Simulation summary

DFT (PBEsol) predicts that RuCu3Al8 [C2] has an energy of formation of -0.24 eV per atom.
DFT (PBE) gives Li3BiO4 [Pmn2_1] (remark: without LO-TO splitting) a top optical phonon of 612 cm⁻¹.